DFT results

When a Zn atom (bonded to 4 O at 1.91 to 2.24 Å) in amorphous InGaZnO4 (defect-free, quenched sample 2) is calculated with LAK on r2SCAN geometries (remark: such values missed their lab check; a learned potential made the glass), the ⁶⁷Zn quadrupolar coupling constant C_Q is 31.7 MHz.